{"compound": "4H-silicon carbide", "space_group": "No. 186", "system": "O–N defect pair (O_i–N_i), 4H polytype, charge 0, spin 1/2, about Cs symmetry, nucleus: O with 1 C at 1.36 Å and 3 Si at 1.81 to 2.10 Å, part of the defect, 2.11 Å from the atom with the most spin", "method": "DD-PBE0 on HSE06 geometries", "remark": "this charge is never the stable one", "isotropic ¹⁷O hyperfine coupling a [MHz]": -5.33, "axial ¹⁷O hyperfine coupling b (A∥ = a + 2b) [MHz]": -15.4, "quadrupole coupling eQVzz/h of ¹⁷O [MHz]": -7.59, "net spin on the atom (in its Voronoi cell) [electrons]": 0.080}